Simulation summary

DD-RSH-CAM predicts that the zinc interstitial in 3R-indium monoselenide (remark: a further charge may be stable; a lower state may be missing; this method missed its lab check) has a most positive stable charge state of 2 e and a q_min (lowest stable charge state) of 0.00 e.
r²SCAN with HSE06 band edges predicts that the carbon interstitial in bixbyite indium oxide (Ia-3) (remark: a further charge may be stable; a lower state may be missing) has a most positive stable charge state of 4 e and a q_min (lowest stable charge state) of 0.00 e.